According to RPBE//rev-vdW-DF2, the reaction Cu(acac)2(g) + 3 O3(g) → Cu(s) + 2 CH3C(O)CHO(g) + 2 CH2CO(g) + 3 O2(g) + H2O(g) (acac: acetylacetonate) (remark: this method missed its lab check, putting depositions too far uphill) has a ΔE$_{rxn}$ (electronic) of -6.35 eV, a reaction free energy at 200 °C with each gas at 1 bar of -9.93 eV, a reaction free energy at 300 °C with each gas at 1 bar of -10.62 eV and a reaction free energy at 400 °C with each gas at 1 bar of -11.30 eV.